Formula & Space group & Method & Remark & Mixing enthalpy with respect to C2/c Ta2S5 and C2/c Nb2S5 [meV per atom] \\
\hline
TaNbS5 & C2 & LC-ωPBE & doubtful: it includes the strain energy of another functional's geometry & 1.595 \\